Calculated properties

- GeSi₅ in P3m1, trigonal, +2% (0001) biaxial strain, out-of-plane dimension fixed: Tersoff (force field) E(ε) − E(0) 11.46 meV/atom, avg. in-plane stress (+ = tension) 4.302 GPa
- SrCaMoWO₈ in I4̄, tetragonal, ε_biax = +3% in the (001) plane: DFT-PBE E(ε) − E(0) 8.708 meV/atom, avg. in-plane stress (+ = tension) 3.155 GPa
- Al₃PAs₂ in P3m1, trigonal, ε_biax = +1.5% in the (0001) plane: WC E(ε) − E(0) 5.048 meV/atom, avg. in-plane stress (+ = tension) 2.399 GPa
- CuAu-ordered GaAs₀.₅Sb₀.₅, +2.4% (001) biaxial strain, out-of-plane dimension fixed: MACE-MPA-0 (machine-learned potential) E(ε) − E(0) 10.14 meV/atom, avg. in-plane stress (+ = tension) 2.412 GPa